DFT results

In₇Te (space group No. 225) by r²SCAN => formation energy -0.02 eV/atom
Lu4FeSbO10 (space group Pm) by r²SCAN+U => formation energy -3.13 eV/atom
Ga₂GeTe₄ (space group No. 4) by r²SCAN+rVV10 => formation energy -0.27 eV/atom
AlFe₈Cu₃O₁₆ (space group No. 115) by r²SCAN+U => formation energy -1.58 eV/atom
BiIr₅ (space group No. 12) by r²SCAN => formation energy 0.04 eV/atom
MoP₂S₂ (space group No. 156) by r²SCAN+rVV10 => formation energy -0.57 eV/atom
CuAsF₅ (space group No. 4) by r²SCAN+rVV10 => formation energy -2.09 eV/atom
ZnAlN (space group P3) by r²SCAN => formation energy -1.01 eV/atom
NiGeRuO₅ (space group No. 139) by r²SCAN+U => formation energy -1.26 eV/atom
PtMn₃B (space group No. 221) by r²SCAN => formation energy -0.20 eV/atom
FeNiSr₂N₂ (space group No. 136) by r²SCAN => formation energy -0.60 eV/atom
Ca₉Cs₂S₉BrCl (space group No. 123) by r²SCAN => formation energy -2.33 eV/atom